Calculated properties

formula & system & theory & remark & result \\
\hline
amorphous SiO$_{2}$ at a coverage of 4.1 OH/nm² after conversion of one O-H* site to O-Ru(CO)$_{3}$(tmm·H)* by Ru(tmm)(CO)$_{3}$ with no gaseous byproduct & reaction Ru(CO)3(tmm·H)* + H2 → RuH(CO)3(tmm·H)* + H* (with that H on an atom that held the fragment), surface cell area 1.45 nm² & r2SCAN+rVV10 & one patch of a glass that a learned potential made; the slab has a lower form & H–O separation at the saddle point for the bond that forms 1.87 angstrom; Ru–H separation at the saddle point for the bond that forms 2.25 angstrom; transition-state distance of the cleaved H-H bond 0.77 angstrom; lower limit of the transition-state imaginary frequency 376 cm⁻¹ \\
OH-terminated α-Al$_{2}$O$_{3}$(0001) with a bridging-OH coverage of 15.3 per nm² & reaction O-H* + SiPh(OMe)3 → O-SiPh(OMe)2* + MeOH (first ligand exchange), 1.37 nm² supercell & r2SCAN+rVV10 & - & R(H-O) in the transition-state geometry, new bond 1.97 angstrom; R(Si-O) in the transition-state geometry, new bond 1.74 angstrom; d(O–H) at the TS (bond cleaved) 0.97 angstrom; d(Si–O) at the TS (bond cleaved) 1.78 angstrom; lower bound on the TS imaginary frequency 908 cm⁻¹ \\